Calculated properties

TiW₂CrCo₈ (P3m1)
functional: MACE-MPA-0 (machine-learned potential)
elastic constant C44: 73.93 GPa
Poisson's ratio (Hill average): 0.311
longitudinal speed of sound in a polycrystal: 5.367 km/s
transverse speed of sound in a polycrystal: 2.812 km/s
elastic Debye temperature: 408.5 K

V₈Ru₃Pd (P4/mmm)
functional: DFT (r2SCAN)
remark: doubtful
elastic constant C44: 103.9 GPa
Poisson's ratio (Hill average): 0.304
longitudinal speed of sound in a polycrystal: 6.527 km/s
transverse speed of sound in a polycrystal: 3.466 km/s
elastic Debye temperature: 484.8 K

Rb2NaP (P63/mmc)
functional: SevenNet-0 (machine-learned potential)
elastic constant C44: 9.30 GPa
Poisson's ratio (Hill average): 0.306
longitudinal speed of sound in a polycrystal: 2.931 km/s
transverse speed of sound in a polycrystal: 1.550 km/s
elastic Debye temperature: 158.0 K

Co2Pt2Rh3 (R3m)
functional: MACE-MPA-0 (machine-learned potential)
elastic constant C44: 90.98 GPa
Poisson's ratio (Hill average): 0.303
longitudinal speed of sound in a polycrystal: 5.255 km/s
transverse speed of sound in a polycrystal: 2.793 km/s
elastic Debye temperature: 385.7 K

Ca₃Re₂O₇ (I4/mmm)
functional: PET-MAD-S 1.6 (machine-learned potential)
elastic constant C44: 23.30 GPa
Poisson's ratio (Hill average): 0.409
longitudinal speed of sound in a polycrystal: 5.657 km/s
transverse speed of sound in a polycrystal: 2.219 km/s
elastic Debye temperature: 322.8 K

Ga₃Al₅N₇P (P3m1)
functional: PET-MAD-S 1.6 (machine-learned potential)
elastic constant C44: 81.88 GPa
Poisson's ratio (Hill average): 0.271
Vickers hardness (empirical estimate): 13.93 GPa
longitudinal speed of sound in a polycrystal: 8.368 km/s
transverse speed of sound in a polycrystal: 4.689 km/s
elastic Debye temperature: 684.4 K

HfAg5 (P4/mmm)
functional: MACE-MPA-0 (machine-learned potential)
elastic constant C44: 51.44 GPa
Poisson's ratio (Hill average): 0.385
longitudinal speed of sound in a polycrystal: 3.298 km/s
transverse speed of sound in a polycrystal: 1.426 km/s
elastic Debye temperature: 180.7 K

TiMoCo₃Pt₃ (P4̄m2)
functional: EAM (force field)
elastic constant C44: 94.91 GPa
Poisson's ratio (Hill average): 0.373
longitudinal speed of sound in a polycrystal: 4.647 km/s
transverse speed of sound in a polycrystal: 2.093 km/s
elastic Debye temperature: 292.7 K

SrMg₅ (P6/mmm)
functional: SevenNet-l3i5 (machine-learned potential)
elastic constant C44: 16.04 GPa
Poisson's ratio (Hill average): 0.299
longitudinal speed of sound in a polycrystal: 4.789 km/s
transverse speed of sound in a polycrystal: 2.564 km/s
elastic Debye temperature: 280.9 K

Ti₂TaFe (P4/mmm)
functional: MACE-MPA-0 (machine-learned potential)
elastic constant C44: 69.73 GPa
Poisson's ratio (Hill average): 0.386
longitudinal speed of sound in a polycrystal: 4.796 km/s
transverse speed of sound in a polycrystal: 2.070 km/s
elastic Debye temperature: 280.6 K

W₂NiAl₃ (R3̄m)
functional: EAM (force field)
remark: doubtful: it relaxed to a cell whose proportions differ from the given one's by over 8%
elastic constant C44: 59.28 GPa
Poisson's ratio (Hill average): 0.348
longitudinal speed of sound in a polycrystal: 5.274 km/s
transverse speed of sound in a polycrystal: 2.543 km/s
elastic Debye temperature: 343.0 K

PtNiAl₂ (Fm3̄m)
functional: DFT (PBEsol)
elastic constant C44: 102.9 GPa
Poisson's ratio (Hill average): 0.380

Rh₅Mn (P4/mmm)
functional: SevenNet-0 (machine-learned potential)
remark: doubtful: it relaxed to a cell whose proportions differ from the given one's by over 8%
elastic constant C44: 138.5 GPa
highest zone-centre vibration of the computed cell: 239.7 cm⁻¹
Poisson's ratio (Hill average): 0.350
longitudinal speed of sound in a polycrystal: 5.047 km/s
transverse speed of sound in a polycrystal: 2.422 km/s
elastic Debye temperature: 338.0 K

PtNi₂CuTi₄ (P4mm)
functional: MACE-MPA-0 (machine-learned potential)
elastic constant C44: 69.36 GPa
Poisson's ratio (Hill average): 0.377

MgLaPd₄In₂ (R3̄m)
functional: MACE-MPA-0 (machine-learned potential)
elastic constant C44: 23.89 GPa
Poisson's ratio (Hill average): 0.356
longitudinal speed of sound in a polycrystal: 3.572 km/s
transverse speed of sound in a polycrystal: 1.691 km/s
elastic Debye temperature: 208.7 K

Sr₂NiSi₃ (P6̄2m)
functional: PET-OMat-S (machine-learned potential)
elastic constant C44: 26.95 GPa
Poisson's ratio (Hill average): 0.271
longitudinal speed of sound in a polycrystal: 4.770 km/s
transverse speed of sound in a polycrystal: 2.673 km/s
elastic Debye temperature: 315.3 K

CrTiNbN₃ (I4mm)
functional: DFT (PBEsol)
remark: not the ground state
elastic constant C44: 100.2 GPa
Poisson's ratio (Hill average): 0.282
longitudinal speed of sound in a polycrystal: 8.429 km/s
transverse speed of sound in a polycrystal: 4.645 km/s
elastic Debye temperature: 726.9 K

Cs₂FeSe₂O₆ (R3̄m)
functional: MACE-MPA-0 (machine-learned potential)
elastic constant C44: 9.99 GPa
Poisson's ratio (Hill average): 0.342
longitudinal speed of sound in a polycrystal: 3.164 km/s
transverse speed of sound in a polycrystal: 1.550 km/s
elastic Debye temperature: 194.4 K

CoAu₂Ni₂ (I4mm)
functional: PET-OMat-S (machine-learned potential)
elastic constant C44: 79.89 GPa
Poisson's ratio (Hill average): 0.357
longitudinal speed of sound in a polycrystal: 4.112 km/s
transverse speed of sound in a polycrystal: 1.939 km/s
elastic Debye temperature: 271.7 K

B₄NP₂As (P3m1)
functional: SG4
elastic constant C44: 98.15 GPa
Poisson's ratio (Hill average): 0.318
Vickers hardness (empirical estimate): 11.31 GPa
longitudinal speed of sound in a polycrystal: 8.576 km/s
transverse speed of sound in a polycrystal: 4.434 km/s
elastic Debye temperature: 673.2 K

CrMoSi₂C₄ (P3m1)
functional: PET-OMat-S (machine-learned potential)
elastic constant C44: 55.88 GPa
Poisson's ratio (Hill average): 0.316
longitudinal speed of sound in a polycrystal: 7.892 km/s
transverse speed of sound in a polycrystal: 4.096 km/s
elastic Debye temperature: 610.0 K

Ta₂CrRu (P4/mmm)
functional: PET-OMat-S (machine-learned potential)
elastic constant C44: 81.02 GPa
Poisson's ratio (Hill average): 0.318
longitudinal speed of sound in a polycrystal: 5.140 km/s
transverse speed of sound in a polycrystal: 2.653 km/s
elastic Debye temperature: 355.8 K

Cu3Au-type Sc₃In
functional: DFT (PBEsol)
elastic constant C44: 44.55 GPa
Poisson's ratio (Hill average): 0.271
longitudinal speed of sound in a polycrystal: 4.952 km/s
transverse speed of sound in a polycrystal: 2.774 km/s
elastic Debye temperature: 327.6 K
experiment: Sc3In (P63/mmc): Debye temperature = 343 K (from elastic constants, sound velocity)

HgVC4N4S4 (I-4)
functional: MACE-MPA-0 (machine-learned potential)
remark: doubtful: it relaxed to a cell whose proportions differ from the given one's by over 8%
elastic constant C44: 4.62 GPa
Poisson's ratio (Hill average): 0.343
longitudinal speed of sound in a polycrystal: 3.213 km/s
transverse speed of sound in a polycrystal: 1.570 km/s
elastic Debye temperature: 183.7 K